| compound | space group | system | method | remark | smallest-magnitude principal value of the ⁶⁷Zn hyperfine tensor [MHz] | intermediate-magnitude principal value of the ⁶⁷Zn hyperfine tensor [MHz] | largest-magnitude principal value of the ⁶⁷Zn hyperfine tensor [MHz] |
|---|---|---|---|---|---|---|---|
| wurtzite zinc oxide | P6<sub>3</sub>mc | sulfur-for-oxygen substitution adjacent to the zinc vacancy, charge -1, spin 1/2, about Cs symmetry, nucleus: Zn with 4 O at 1.90 to 2.03 Å, 4.14 Å from the atom with the most spin, mean of 2 alike | HSE06 | this charge is never the stable one; the isotropic part lacks core polarization | -3.28 | -3.89 | -4.55 |
| zinc-blende gallium phosphide | F-43m | zinc-for-gallium substitution adjacent to an interstitial hydrogen atom, charge -1, spin 1/2, about Cs symmetry, nucleus: Zn with 4 P at 2.33 to 2.42 Å and 1 H at 2.44 Å, part of the defect, 3.89 Å from the atom with the most spin | HSE06 | this charge is never the stable one; the isotropic part lacks core polarization | 33.8 | 34.6 | 40.6 |